DFT results

* phosphorus substituted on an Si site at the coincidence interface of Pnma NiSi(010) with Ta-terminated TaN(0001) in the WC structure, 1 solute per 1.42 nm², 5:19 surface unit cell match, twist angle 7.4°, TaN strain 3.5% and -3%: RPBE (remark: the same calculation in r2SCAN missed its lab check; an idealized interface, with no sites tried inside the TaN; the conductor would break within itself first) effect of solute on work of separation, per solute atom, Rice-Wang (positive = cohesion-enhancing, negative = embrittling), TaN-side fracture surface carrying the solute -0.94 eV
* amorphous ternary oxide containing indium and gallium in a mole ratio of 2 to 1, O atom (bonded to 3 In and 1 Ga; 3.43 Å from the defect) at an O vacancy holding one H (charge +1; as H on metal; the missing O was bonded to 4 In; nearest metals In at 2.2 Å, In at 2.2 Å, In at 2.5 Å, In at 2.6 Å and Ga at 3.6 Å): LAK on r²SCAN geometries (remark: such values missed their lab check; a learned potential made the glass) ¹⁷O quadrupolar coupling constant C_Q -2.13 MHz
* Si2H6 adsorbed on Cl-precovered (9.2 nm⁻²) Si-terminated TaSi2(10-12), periodic surface cell of 1.53 square nanometres: rev-vdW-DF2 (remark: the surface itself rearranges; the layer rearranges into a lower form than its reference; it may split as it lands; may include a further rebuilding of the surface; the layer is metastable) r_max(Si–H), adsorbate-internal bonds 1.50 Å, intra-adsorbate Si–Si bond length 2.35 Å
* fluorinated monoclinic HfO2(-111), with 18.3 F per nm², ligand transfer F* + B(OCH3)3 → OCH3* + BF(OCH3)2, which hands OCH3 to a top Hf atom (originally bonded to 5 F and 3 O), 1.31 nm² cell: rev-vdW-DF2//r²SCAN+rVV10 (remark: not checked against measurements; other bonds change too; the starting site has a lower form; the surface is metastable, as it has a lower form) reaction energy to the adsorbed products, referenced to the separated reactants, excluding desorption -0.19 eV
* elementary step CCHCC* → CCCC* + H* at the Al/Ru-terminated (110) surface of RuAl: RPBE//rev-vdW-DF2 reaction barrier measured from the adsorbed reactant 1.23 eV
* isolated Cd atom on defective free-standing ML GaS (one V_S, upper face): HSE06+rVV10 on r²SCAN+rVV10 geometries (remark: not checked against measurements) crossing barrier from the upper face to the lower face, with the landed adatom as initial state 2.09 eV, crossing barrier from the lower face to the upper face, with the landed adatom as initial state 1.93 eV
* fluorinated anatase TiO2(001), with 4.7 terminal F per nm², recoil ejection of O from the surface, O knocked outward at 0° to the surface normal, starting 0.91 Å below the highest atom, 2 O-Ti bonds to the substrate, 1.28 nm² supercell at 0 K: r²SCAN+rVV10 on r²SCAN geometries (remark: not checked against measurements) energy to remove a neutral O atom to infinity without relaxation 8.94 eV
* bare GeO2(110) in the rutile structure, ordered monolayer of the alcohol C8H18O (R-OH → RO* + H*, R = octyl, H* on a surface anion): optB88-vdW on rev-vdW-DF2 geometries (remark: not checked against measurements; sensitive to the slab's thickness; a small difference, which magnifies errors; at one density or more, protons moved, so the layer isn't quite the equation's product) ΔE per added molecule (2.80 → 3.74 molecules/nm², ΔE < 0 favorable) -2.1 eV, ΔE per added molecule (3.74 → 4.20 molecules/nm², ΔE < 0 favorable) -1.0 eV
* F-transfer step from adsorbed PF2O to the Co(0001) surface, PF2O* → PFO* + F*: harmonic transition-state theory on r²SCAN+rVV10//rev-vdW-DF2 (remark: the same calculation in rev-vdW-DF2 missed its lab check on barriers) log10 of the forward rate constant in s⁻¹ at 200 °C 1.7, log10 of the forward rate constant in s⁻¹ at 300 °C 3.8, log10 of the forward rate constant in s⁻¹ at 400 °C 5.2, log10 of the backward rate constant in site⁻¹ s⁻¹ at 300 °C and unit coverages 6.0
* amorphous In-Ga oxide (In:Ga = 1:2), Ga atom (neighbours O at 1.87, 1.96, 1.97 and 2.00 Å; H at 1.70 Å; nearest metal Ga at 3.04 Å; 1.7 Å from the defect) at an O vacancy holding one H (charge -1; as H on metal; the missing O was bonded to 3 In and 1 Ga; nearest metals Ga at 1.8 Å, In at 2.2 Å, In at 2.4 Å, In at 2.7 Å and Ga at 2.8 Å): LAK on r²SCAN geometries (remark: such values missed their lab check; a learned potential made the glass; metals trap two of the electrons, and in HSE06 such forms are almost never as stable as charge +1; includes a lasting rearrangement of the glass; the sign means little, as η is near 1) ⁷¹Ga quadrupole coupling constant (C_Q) 8.1 MHz, electric field gradient asymmetry parameter 0.95
* a 2-atom Pd cluster on Mo(110), with half a layer of O in threefold hollows (2×1), lowest form found, including any reaction with the surface: PBEsol (remark: the same calculation in r2SCAN+rVV10 missed its lab check; may include a change of the surface itself; it reacts with the surface, and a lower structure may well be missing) energy gain per atom on clustering of isolated adatoms (positive if clustering is favorable) 0.24 eV, E_form per atom (vs. bulk metal) 0.26 eV, per-atom atomization energy of the supported cluster, to free atoms and the bare surface 4.19 eV
* hydroxylated (0001)-oriented α-Al2O3 slab with 5.1 singly coordinated and 5.1 bridging OH groups per nm², O atom (bonded to C, and to Al of the surface) of intact adsorbed acetic acid, surface coverage 0.73 nm⁻²: r²SCAN ΔSCF on r²SCAN+rVV10 geometries (remark: a bond of the surface opens) E_B(O 1s) (adsorbate-free surface E_vac = 0, calibrated to one experimental line) 539.35 eV, ΔE_B(O 1s) relative to the substrate line 2.82 eV, initial-state term of ΔE_B(O 1s) relative to the substrate line 2.25 eV, final-state component of the O 1s CLS (referenced to the substrate line) 0.57 eV
* 4H-SiC (P6_3mc, hexagonal), carbon self-interstitial complexed with a vanadium-on-silicon substitution, 4H host, nearly Cs-symmetric S = 1/2 center at the silicon k site, net charge 0: r²SCAN on HSE06 geometries summed spin population Σρ(C) 0.25 electrons, summed spin population Σρ(Si) 0.14 electrons, summed spin population Σρ(V) 0.61 electrons
* N2H4* → 2 NH2* step on Rh(211) bearing an adlayer of 2.8 CH2CHCH2/nm², periodic surface cell of 1.07 square nanometres: rev-vdW-DF2 (remark: this method missed its lab check on clean surfaces' barriers) reaction barrier measured from the adsorbed reactant 0.48 eV, reverse reaction barrier with respect to separately adsorbed products 2.10 eV, ΔE_TS relative to the clean surface (gas-phase reference for both) 0.60 eV
* Pmc21 MgZnO2 doped with 1.3×10^21 cm^-3 Ga on Zn sites (6.25% substitution), ordered alloy supercell, periodic charge-neutral doping, pristine r2SCAN lattice constants, SOC not included: HSE06 on r²SCAN geometries (remark: not checked against measurements) VBM shift upon doping, with host-core alignment -0.044 eV, VBM spectral weight 92 %, Ga contribution to the valence band maximum 0.1 %, CBM energy of the doped crystal relative to the pristine CBM, after alignment at the host cores -0.257 eV, Bloch character retained by the conduction band edge 99 %, Ga contribution to the conduction band minimum 3.7 %
* Zn-doped GaSb (F-43m, 6.25% of Ga sites substituted, 1.1×10²¹ cm⁻³), periodically arranged neutral impurities, cell dimensions from r2SCAN+rVV10 for the undoped crystal, no spin-orbit interaction: HSE06 on r²SCAN geometries (remark: this method missed its lab check) theoretical band gap change of the undoped host at the same hole concentration in a jellium background -0.028 eV, absorption-edge upshift ΔE (undoped host + jellium, same hole concentration p) 0.669 eV, optical effective mass of the undoped host with the same number of holes in a jellium background 0.349 m₀, unscreened plasma energy of the undoped host at the same hole concentration with a jellium background 2.08 eV